DFT results

With hybrid DFT (HSE06), we obtain for CaS2O6 (#146) a calculated band gap energy Eg of the free-standing monolayer of 7.46 eV.
Calculations on PaTiCl6 (#12) with hybrid DFT (HSE06) yield a calculated band gap energy Eg of the free-standing monolayer of 2.32 eV.
With r2SCAN+rVV10, we obtain for Pd3VTe8 (#12) a calculated band gap energy Eg of the free-standing monolayer of 0.00 eV.
With hybrid DFT (HSE06), we obtain for CuCd2Cl6 (#12) a calculated band gap energy Eg of the free-standing monolayer of 2.37 eV.
Calculations on NiPdTe4 (P2/m) with r2SCAN+rVV10 yield a calculated band gap energy Eg of the free-standing monolayer of 0.00 eV.
Calculations on InAsTe3 (#11) with hybrid DFT (HSE06) yield a calculated band gap energy Eg of the free-standing monolayer of 0.36 eV.
With hybrid DFT (HSE06), we obtain for C5H8NO4Tl (#4) a calculated band gap energy Eg of the free-standing monolayer of 4.45 eV.
Calculations on AgSbBr4 (#15) with r2SCAN+rVV10 yield a calculated band gap energy Eg of the free-standing monolayer of 2.48 eV, a calculated lowest single-layer direct bandgap of 2.67 eV and a calculated monolayer band gap with spin-orbit coupling of 2.39 eV.
Calculations on tin thiohypodiphosphate (#148) with hybrid DFT (HSE06) yield a calculated band gap energy Eg of the free-standing monolayer of 2.32 eV.
With r2SCAN+rVV10, we obtain for TiTa2S6 (C2/m) a calculated band gap energy Eg of the free-standing monolayer of 0.00 eV.
Calculations on Na2H4TeO6 (C2/c) with r2SCAN+rVV10 yield a calculated band gap energy Eg of the free-standing monolayer of 3.72 eV, a calculated lowest single-layer direct bandgap of 3.77 eV and a calculated monolayer band gap with spin-orbit coupling of 3.72 eV.
With r2SCAN+rVV10, we obtain for PtPS (#60) a calculated band gap energy Eg of the free-standing monolayer of 2.12 eV, a calculated lowest single-layer direct bandgap of 2.32 eV and a calculated monolayer band gap with spin-orbit coupling of 2.03 eV.